Simulation summary

HSE06 gives an O vacancy with 2 N in place of 2 O beside it near the interface of amorphous SiO2 on amorphous InGaZnO4 (model 2) (3.2 Å into the amorphous InGaZnO4 from interface 1) (remark: one site in one model; a metastable level; a nearby site is lower; a lower state of another sort isn't counted; includes a wider rearrangement of the stack; this method missed its lab check) a trap energy E_T − E_V for the +1/0 transition, with respect to the a-InGaZnO4 valence band of 1.43 eV.
HSE06 gives near-interfacial V_O in an amorphous Al2O3/InGaZnO4 bilayer, both layers amorphous (6.4 Å deep in the a-InGaZnO4 layer measured from interface 1, bonded to 2 In and 2 Zn) (remark: one site in one model; a metastable level; the glass itself may hold the carrier; this method missed its lab check) a trap energy E_T − E_V for the +1/0 transition, with respect to the a-InGaZnO4 valence band of 2.41 eV, a separation between the amorphous InGaZnO4 conduction-band edge and the +1/0 trap level, E_C − E_t of 0.21 eV, a trap energy E_T − E_V for the +1/0 transition, with respect to the a-Al2O3 valence band of 1.96 eV and a separation between the amorphous Al2O3 conduction-band edge and the +1/0 trap level, E_C − E_t of 3.48 eV.